Calculated properties

With HSE06-D3(BJ)//r²SCAN+rVV10 with a ωB97M-V cluster correction, we obtain for the reaction NH2* + aniline → NHPh* + NH3 (surface group's replacement) on 2×1-reconstructed silicon (100) surface with each dimer capped by one NH₂ and one H, every NH₂ at the same end along the row (simulation box cross-sectional area: 1.18 nm2) (remark: not checked against measurements) an adsorption energy E_ads of the reactant (negative = exothermic) of -0.64 eV, a reaction energy after byproduct desorption, relative to the separated reactants of -0.27 eV, an energy of reaction with all products still adsorbed, relative to the isolated reactants of -0.64 eV and an energy cost of releasing the product molecule from the surface into the gas phase of 0.37 eV.

With transition-state theory on CCSD(T)//PBE0-D3(BJ) with Lindemann falloff, we obtain for the gas-phase reaction Cu(iPr-amd) → CuH + CH3CH(CH3)NC(CH3)NC(CH3)CH3 (iPr-amd: N,N'-diisopropylacetamidinate) (remark: the same calculation in ωB97M-V missed its lab check on main-group rates; the saddle lies below the separated products) a log10 of the pressure-dependent rate constant in s⁻¹ at 300 °C and 100 Pa of N₂ of 4.6.

With r²SCAN ΔSCF, we obtain for an O atom (neighbours Zn at 1.98 Å (which has 4 O), In at 2.13 Å (6 O), In at 2.19 Å (6 O), In at 2.23 Å (5 O)) in amorphous indium gallium zinc oxide with an atomic ratio of In:Ga:Zn = 3:1:2 (pristine, quenched model 2) (remark: not checked against measurements; a learned potential made the glass) an O 1s binding energy relative to the average for oxygen in the defect-free film of -0.52 eV.

With r²SCAN-D4//ωB97X-D3(BJ), we obtain for the gas-phase dissociative electron attachment e⁻ + Si(OMe)3(OEt) → Si(OMe)2(OEt) + OCH3⁻ (remark: not checked against measurements) a thermodynamic energy threshold E_thr at 0 K of 3.57 eV.